## LaO9P3 in C2221, nitrogen-for-oxygen substitution (site 4 of 5), 1/18 substitution
DFT-r2SCAN results
unit-cell parameter a: 8.678 Å
b-axis length: 11.29 Å
c lattice constant: 7.498 Å
mean distance between the dopant and the closest atom: 1.603 Å
volumetric strain based on volume per atom: 1.341 %

## HfNbS6Sn in P3m1
DFT (LDA) results
electronic density of states near the Fermi level (within about 0.4 eV): 0.248 states/eV per atom

## AsKSn in P63mc, (10-10) slab, 14.2 Å thick film
DFT-PBEsol results
E_vac − EF: 3.48 eV

## AlGaO3 in R3c, (11-20) slab, 7.4 Å thick film
PBE+D3 results
E_vac − E_CBM: 4.86 eV

## rock-salt NY, (001) slab, 9.7 Å thick film
MACE-MPA-0+D3(BJ) (machine-learned potential) results
surface energy: 1.51 J m-2

## OSSc2Se in P63mc, (11-20) slab, 3.6 Å thick film
SevenNet-0 (machine-learned potential) results
surface energy: 0.56 J m-2

## AgCuNiSn in Pmn21, (100) surface, 8.9 Å film
DFT-PBE results
E_vac − EF: 4.40 eV

## Ni2Pt, (001)-cut slab, film thickness ~12 Å, {110}-oriented with respect to the parent cubic axes, Cu in place of the outermost Ni
DFT-PBEsol results
electronic density of states near the Fermi level (within about 0.2 eV): 1.297 states/eV per atom
near-EF spin polarization: -58.92 %
maximum site-projected spin moment: 0.690 Bohr magnetons

## NaCl-type SY, neutral missing sulfur atom, supercell size: 32 atoms
DFT (LDA) results
electronic density of states near the Fermi level (within about 0.4 eV): 0.487 states/eV per atom

## NbSi6Ta2 in C222, (001) slab, 13.1 Å thick film
DFT-PBE results
remark: doubtful: it includes the strain energy of another functional's geometry
surface energy: 2.44 J m-2

## PbSSeSn in R3m, (11-20) slab, 6.4 Å thick film
PBE0@PBE results
E_vac − E_CBM: 3.53 eV

## L10 FeNi in P4/mmm, (101) slab, 12.3 Å thick film
DFT-PBEsol results
calculated Eg: 0.00 eV

## Br3Cl3CsKPt in R3m, (11-20) slab, 11.2 Å thick film
DFT-PBEsol results
calculated Eg: 1.50 eV

## Ge2Hf3 in P4/mbm, neutral interstitial hafnium, 40-atom host supercell, Ge-rich regime
DFT-r2SCAN results
E_form: 6.42 eV

## 2H-WSSe in P63mc, sheet, 1 layer
vdW-DF-cx results
remark: doubtful
ionization potential (IP): 5.18 eV

## Al2AsSb in R3m, neutral As-on-Sb antisite, 28-atom cell
DFT-PBE results
mean outward relaxation of the nearest neighbours around the defect: -0.146 Å
largest host-atom relaxation distance: 0.148 Å

## Al2As4In3P in Cm, tin-for-arsenic substitution (site 1 of 4), 1/12 substitution
DFT-HSE06 results
remark: doubtful: the k-mesh, or the interpolation on it, may be too coarse
total spin moment ms of the cell: 0.000 Bohr magnetons
maximum site-projected spin moment: 0.000 Bohr magnetons

## Cd2HgTe3 in I-4m2, neutral interstitial cadmium, supercell size: 30 atoms
DFT-PBEsol results
largest host-atom relaxation distance: 2.735 Å

## B1 CNb, (001) slab, 9.0 Å thick film
DFT-r2SCAN results
E_vac − EF: 3.52 eV
expt.: CNb (Fm-3m): work function = 4.02 eV (298 K)

## Ni2GeSi in Pmm2, (110) surface, 9.1 Å film
DFT-PBEsol results
electronic density of states near the Fermi level (within about 0.2 eV): 0.285 states/eV per atom

## BCr in Cmcm, (001) slab, 7.2 Å thick film
DFT-PBEsol results
remark: doubtful
surface energy: 4.40 J m-2

## MnNi2Pd3Ge3 in Amm2
DFT-PBEsol results
E_f: -0.34 eV per atom

## IrPd2NiGe2 in P-4m2, (001) surface, 6.4 Å film
DFT-PBEsol results
electronic density of states near the Fermi level (within about 0.2 eV): 0.713 states/eV per atom

## LaLuO3 in Pnma, (100) slab, 8.8 Å thick film
DFT-PBE results
remark: doubtful: it includes the strain energy of another functional's geometry
surface energy: 1.00 J m-2